Crystal  Case  Method  Remark  Chemical shift of the C 1s binding energy against C with 3 H and one C as neighbours in the free AlMe2(OiPr) molecule [eV]  Initial-state part of the C 1s shift (relative to C bonded to 3 H and C in gaseous AlMe2(OiPr)) [eV]  Final-state (screening) part of the C 1s shift (relative to C bonded to 3 H and C in gaseous AlMe2(OiPr)) [eV]
dried non-crystalline SiO$_{2}$ with strained, surface-exposed Si and free OH at an areal density of 1.4 nm⁻²  C atom (bonded to 3 H and C; one of 2 alike) of intact adsorbed AlMe2(OiPr), at a coverage of 0.69/nm²  r2SCAN ΔSCF on r2SCAN+rVV10 geometries  not checked against measurements; one small patch, and a learned potential made the glass; the surface is metastable, as it has a lower form; at best metastable, as a reacted form is lower  0.60  1.24  -0.64